First-principles data

formula	space group	system	functional	result
Sn<sub>3</sub>Ge<sub>3</sub>H<sub>2</sub>	-	atomically thin sheet, bromine replacing the outermost hydrogen	PBEsol	mean distance to the nearest neighbour 2.489 Å; height between the outermost atoms 14.18 Å; distance from a replaced site to the nearest atom of the rest of the film 2.346 Å
TaWMoP<sub>3</sub>(010) surface	Amm2	film thickness 4.9 Å	PBEsol	mean distance to the nearest neighbour 2.442 Å; distance between the film's outermost nuclei 3.683 Å; shortest distance between two atoms 2.391 Å
MgZnO2	C2/m	(100) surface, 12.9 Å film	PBE	mean distance to the nearest neighbour 2.126 Å; distance between the film's outermost nuclei 10.82 Å; shortest distance between two atoms 2.083 Å
PdSn<sub>4</sub>(001) surface	Ccce	film thickness 9.6 Å	PBEsol	mean distance to the nearest neighbour 2.691 Å; shortest distance between two atoms 2.658 Å
Ag<sub>2</sub>S (silver(I) sulfide)	Cmcm	(010)-oriented surface, film thickness 13.9 Å	r2SCAN	mean distance to the nearest neighbour 2.422 Å; distance between the film's outermost nuclei 13.74 Å; shortest distance between two atoms 2.380 Å
PdNiSi(10-10) surface	P-62m	film thickness 16.0 Å	PBE	mean distance to the nearest neighbour 2.360 Å; distance between the film's outermost nuclei 14.61 Å; shortest distance between two atoms 2.281 Å
SnCuS2	P4mm	sheet, 2 layers	rev-vdW-DF2	mean distance to the nearest neighbour 2.417 Å; height between the outermost atoms 5.802 Å; mean spacing of the layers 4.056 Å
AgCuAl(100) surface	Imm2	film thickness 7.6 Å	r2SCAN	mean distance to the nearest neighbour 2.549 Å; distance between the film's outermost nuclei 6.137 Å; shortest distance between two atoms 2.447 Å
ZnSiN<sub>2</sub> (zinc silicon nitride)	P3m1	(11-20)-oriented surface, film thickness 4.6 Å	PBE	mean distance to the nearest neighbour 1.761 Å; distance between the film's outermost nuclei 3.461 Å; shortest distance between two atoms 1.642 Å
gamma-Y2Si2O7	P21/c	(010) surface, 16.2 Å film	r2SCAN	mean distance to the nearest neighbour 1.735 Å; distance between the film's outermost nuclei 15.25 Å; shortest distance between two atoms 1.612 Å
YScInN3	Imm2	(010) surface, 9.5 Å film	r2SCAN	mean distance to the nearest neighbour 2.276 Å; distance between the film's outermost nuclei 7.124 Å; shortest distance between two atoms 2.207 Å
OsRuAs<sub>4</sub>(110) surface	P2/m	film thickness 8.0 Å	PBE	mean distance to the nearest neighbour 2.412 Å; distance between the film's outermost nuclei 6.071 Å; shortest distance between two atoms 2.385 Å